Simulation summary

PET-MAD-S 1.6 (machine-learned potential) gives In2AlN2Sb (space group P3m1) a wavenumber of the lowest-lying optical phonon at the Brillouin zone centre (negative if imaginary) of 32.69 cm^-1.
PET-OMat-S+D3(BJ) (machine-learned potential) predicts that SnMoS4 (space group P-6m2) (+1.5% strain applied along the [0001] axis) has a wavenumber of the lowest-lying optical phonon at the Brillouin zone centre (negative if imaginary) of 27.87 cm^-1.
PBEsol predicts that ordered PbHf0.5Zr0.5O3 (space group Pmm2) has a wavenumber of the lowest-lying optical phonon at the Brillouin zone centre (negative if imaginary) of -56.78 cm^-1.
PBEsol predicts that willemite-II Si3N4 (space group I-43d) (-4.5% biaxial strain in the (110) plane, other dimensions held) has a wavenumber of the lowest-lying optical phonon at the Brillouin zone centre (negative if imaginary) of 252.5 cm^-1, a mean electronic dielectric constant ε∞ of 4.647 and a mean long-wavelength refractive index of 2.156. Experimentally, unstrained Si3N4 (amorphous) has an electronic permittivity of 3.8 and a refractive index of 2.05 (infrared).
PET-OMAD-S (machine-learned potential) gives BaHf2W2S6 (space group P4/mmm) a wavenumber of the lowest-lying optical phonon at the Brillouin zone centre (negative if imaginary) of -75.60 cm^-1.
PET-MAD-S 1.6 (machine-learned potential) gives a sheet of ScTeCl (in-plane εxx = εyy = +3%) a wavenumber of the lowest-lying optical phonon at the Brillouin zone centre (negative if imaginary) of 115.2 cm^-1.
PBEsol predicts that a sheet of CdCl2 has a wavenumber of the lowest-lying optical phonon at the Brillouin zone centre (negative if imaginary) of 124.7 cm^-1.
LDA gives Cd3F2Br4 (space group I4/mmm) (remark: doubtful) a wavenumber of the lowest-lying optical phonon at the Brillouin zone centre (negative if imaginary) of -31.90 cm^-1.
PBE predicts that ordered CoGa0.5Al0.5 (space group P4/mmm) ((110) in-plane biaxial strain of -1%) has a wavenumber of the lowest-lying optical phonon at the Brillouin zone centre (negative if imaginary) of 182.9 cm^-1.
SevenNet-l3i5+D3(BJ) (machine-learned potential) predicts that ordered Sc0.5Al0.5YN2 (space group P-42m) has a wavenumber of the lowest-lying optical phonon at the Brillouin zone centre (negative if imaginary) of 125.3 cm^-1.
revPBE gives VO2 (space group Fm-3m) a wavenumber of the lowest-lying optical phonon at the Brillouin zone centre (negative if imaginary) of -81.28 cm^-1.
PBEsol predicts that RuNiSi2 (space group P4/mmm) has a wavenumber of the lowest-lying optical phonon at the Brillouin zone centre (negative if imaginary) of 127.7 cm^-1.